Computed values

ordered W$_{1.5}$Mo$_{0.5}$Ru [P4/mmm, no. 123] by MACE-MPA-0 (machine-learned potential) => ΔH$_{f}$ 0.2 eV atom⁻¹
GaCo$_{2}$Mg$_{3}$ [P4/mmm, no. 123] by SevenNet-l3i5 (machine-learned potential) => ΔH$_{f}$ 0.1 eV atom⁻¹
Ni$_{5}$Co [Cmmm, no. 65] by PET-OMat-S (machine-learned potential) => ΔH$_{f}$ 0.0 eV atom⁻¹
BiAgOSe [P4/nmm, no. 129], biaxially strained by -1.5% in the (110) plane by HSE (remark: without LO-TO splitting) => maximum zone-center phonon frequency (no LO-TO splitting) 425 cm^-1